Compound; Symmetry; System; Theory; Remark; Result
atomic H adsorbed on Ru(0001) precovered with 10.1 O per nm²; -; 1.59 nm² cell; r2SCAN+rVV10//rev-vdW-DF2; the same calculation in rev-vdW-DF2 missed its lab check on clean surfaces; formation energy (against H2(g)) -0.50 eV
O interstitial in amorphous In-Ga-O (In:Ga = 1:2); -; where, in charge state 0, a peroxide bond joins an O lying 1.97 and 1.99 Å from two Ga atoms to an O lying 2.13 Å from Ga and 2.23 Å from In; HSE06 (relaxed in HSE06); "a learned potential made the glass; not checked against measurements, and a related check on crystals missed; one site in one model"; effective correlation energy U -1.04 eV
zinc-blende Si0.5Ge0.5; -; defect pair of silicon-site phosphorus and a hydrogen interstitial (P_{Si}–H_{i}), an ordered alloy, charge 0, atom: Ge with 1 P at 2.38 Å and 3 Si at 2.40 Å, 2.4 Å from the defect; HSE06 ΔSCF on r2SCAN geometries; "such values missed their lab check; one k-point can split like atoms by about 0.3 eV"; core-level Ge 2p binding-energy shift (relative to the perfect crystal) 0.24 eV
gaseous Si2H5; -; name: disilanyl radical; ωB97M-V without VV10//ωB97X-D3(BJ); -; dipole moment 0.06 D
fragmentation of adsorbed Nb(CH3)3 into Nb(CH3)2 and CH3 adspecies on Si-terminated NbSi2(10-12); -; -; harmonic transition-state theory on RPBE//rev-vdW-DF2; "the surface itself rearranges; an earlier saddle may be higher; only an estimate, as no saddle converged"; "log10 of the forward rate constant in s⁻¹ (200 °C) 11.7; log10 of the forward rate constant in s⁻¹ (300 °C) 12.0; log10 of the forward rate constant in s⁻¹ (400 °C) 12.2"
clean tungsten (110) surface; -; "(cyclopentadienyl)tris(dimethylamido)hafnium adsorbed on a full inhibitor layer of 3-hexyne (bound by hexyne → C6H9* + ½ H2; 3.4 per nm²), less one molecule per cell,, 1.48 nm² supercell, gas pressure 10 Pa"; transition-state theory on rev-vdW-DF2//r2SCAN+rVV10; "not checked against measurements; with estimated vibrations"; log10 of the equilibrium fractional coverage by the intact molecule, ignoring reactions (250 °C) -9.2
amorphous SiO2 with 4.1 OH/nm²; -; "reaction [C2H3O2]* + Hf(MeCp)2Me2 → Me* + [C2H3O2]Hf(MeCp)2Me (Hf(MeCp)2Me2 = dimethylbis(methylcyclopentadienyl)hafnium) at a full inhibitor layer of acetic acid (bound by AcOH + OH* → C2H3O2* + H2O; 3.4 per nm²), 1.45 nm² supercell, gas pressure 10 Pa"; transition-state theory on HSE06-D3(BJ)//r2SCAN+rVV10; "not checked against measurements; one patch of a glass that a learned potential made; the separated products may be too high; the slab has a lower form; with estimated vibrations"; "Arrhenius activation energy of desorption of the gaseous product (250 °C) 1.09 eV; log10 of the rate constant of desorption of the gaseous product in s⁻¹ (250 °C) 8.4"
a vacancy of B beside a vacancy of N in free-standing monolayer h-BN; -; -; HSE06; not checked against measurements; binding energy (positive if they attract) (between neutral defects) 6.72 eV
isolated neutral Ni–Os diatomic system; -; lowest-energy state found, zero impact parameter, as a function of c.m. collision energy; scalar-relativistic r2SCAN; "not checked against measurements; lacks spin-orbit coupling, which matters here"; "distance of closest approach (at 1 eV) 1.690 Å; distance of closest approach (at 3 eV) 1.624 Å; distance of closest approach (at 10 eV) 1.481 Å; distance of closest approach (at 30 eV) 1.294 Å; distance of closest approach (at 100 eV) 1.065 Å"
amorphous indium gallium zinc oxide with an atomic ratio of In:Ga:Zn = 1:3:2; -; O atom (bonded to 2 In and 1 Ga at 1.80 to 2.20 Å), defect-free, melt-quenched sample 5; HSE06 on r2SCAN geometries; "such values missed their lab check; a learned potential made the glass"; quadrupole coupling C_Q of ¹⁷O 4.54 MHz
cleavage of the Si–Ge bond by HCl in water for the SiH2(GeH3)-GeH3 cluster model of SiGe; -; 3 extra explicit H2O, [preassociated etchant] = 1 M, direct route, no adduct; r2SCAN-D4/SMD//B3LYP-D4; "this method missed its lab check; the change with temperature is unreliable; rough, as its top isn't a saddle; ωB97M-V's barriers for Ge and SiGe are far above those from measured etch rates"; log10 of the Eyring rate per bond in s⁻¹ (80 °C, 1 mol/L of preassociated etchant) -5.7
isolated neutral Ag–Ir diatomic system; -; lowest state found, E(AB) − E(A) − E(B); scalar-relativistic CCSD(T); "not checked against measurements; lacks spin-orbit coupling, which matters here"; "interaction energy (1.1 Å apart) 169.6 eV; interaction energy (1.2 Å apart) 109.2 eV; interaction energy (1.3 Å apart) 70.32 eV; interaction energy (1.4 Å apart) 45.32 eV; interaction energy (1.5 Å apart) 28.84 eV; interaction energy (1.6 Å apart) 18.17 eV"
cubic AlPd; P213; aluminum monovacancy (V_{Al}); RPBE + dilute-defect thermodynamics with r2SCAN vibrations; the same calculation in r2SCAN missed its lab check on diffusion in compounds; "log10 of the equilibrium concentration per lattice site at 400 °C (stoichiometric crystal) -11.2; log10 of the equilibrium concentration per lattice site at 400 °C (0.2 at.% excess Al) -14.8; log10 of the equilibrium concentration per lattice site at 400 °C (0.2 at.% excess Pd) -7.7"
structurally distorted (100)-oriented cubic TaN with a bare surface; -; Si atom (bonded to 4 H, and to N of the surface) of intact adsorbed SiH4, at a coverage of 0.65/nm²; r2SCAN ΔSCF on r2SCAN+rVV10 geometries; "not checked against measurements; the thin slab distorts; the surface is metastable, as it has a lower form; the slab is probably too thin, so it may be 0.4 eV off; at best metastable, as a reacted form is lower"; "core-level Si 2p3/2 binding-energy shift (relative to Si bonded to 4 H in gaseous SiH4, after adding the adsorbate-free surface's work function) -2.26 eV; initial-state part of the Si 2p3/2 shift (relative to Si bonded to 4 H in gaseous SiH4, after adding the adsorbate-free surface's work function) 1.16 eV; final-state (screening) part of the Si 2p3/2 shift (relative to Si bonded to 4 H in gaseous SiH4, after adding the adsorbate-free surface's work function) -3.42 eV"
gaseous HfCl2; -; name: hafnium dichloride; PBE0-D3(BJ)//ωB97X-D3(BJ); not checked against measurements; "vertical ionization energy 8.09 eV; adiabatic ionization energy 7.40 eV; vertical electron affinity 1.22 eV; adiabatic electron affinity 1.28 eV; anion vertical detachment energy 1.41 eV"
TS3 for Si–Sn cleavage by HF in the SiGeSn cluster model SiH2(OH)-SnH3 in aqueous solution; -; "3 further explicit waters, etchant at 1 mol/L, associative path; at this point: Si-Sn breaks and H transfer"; B3LYP-D4/C-PCM; -; "Si-Sn distance (bond to the leaving group) 2.838 Å; magnitude of the imaginary frequency 542 cm-1"